Computed values

Compound & Symmetry & System & Functional & Result \\
\hline
La$_{4}$Co$_{2}$Zn$_{2}$Cd & P2/m & - & PBEsol & heat of formation -0.22 eV atom⁻¹ \\
Mo$_{3}$B$_{2}$ & P4/mbm & aluminum on the molybdenum site (6-fold site), 1 of 18 replaced & r2SCAN & unit cell dimension a 5.991 Å; lattice parameter c 3.156 Å; average nearest-neighbor distance at the 6-coordinate dopant site 2.374 Å; relative change in volume per atom -0.310 % \\
Co$_{4}$InO$_{8}$ & F-43m & - & r2SCAN & DOS within ~0.4 eV of E$_{F}$ 0.742 states/eV per atom; spin polarisation in the vicinity of the Fermi level -44.11 %; maximum site-projected spin moment 0.181 μ_B \\
Ti3AlB4 & Pmmm & neutral B vacancy (8-fold site), 32-atom cell & r2SCAN & DOS within ~0.4 eV of E$_{F}$ 0.379 states/eV per atom \\
Co2NiAg & P4/mmm & Fe substituting for Ni, 1 in 8 & PBEsol & energy of substitution -0.04 eV \\
Ba4Ta2O9 & P63/m & - & SevenNet-l3i5 (machine-learned potential) & heat of formation -2.96 eV atom⁻¹ \\
Ir$_{3}$Si & I4/mcm & bismuth on the iridium site (12-fold site), 1 of 24 replaced & PBEsol & DOS within ~0.4 eV of E$_{F}$ 0.510 states/eV per atom \\
Hf$_{6}$InSb & Pm-3 & - & PBEsol & DOS within ~0.4 eV of E$_{F}$ 1.071 states/eV per atom \\